First-principles data

According to r2SCAN, KBeAs [Pnma] has a formation energy of -0.6 eV per atom. At the r2SCAN level, calcium-ferrite-type CaCo2O4 shows a formation energy of -1.9 eV per atom. At the r2SCAN level, MgS2 [No. 205] shows a formation energy of -1.1 eV per atom. According to r2SCAN, HoPtAl [No. 189] has a formation energy of -1.2 eV per atom.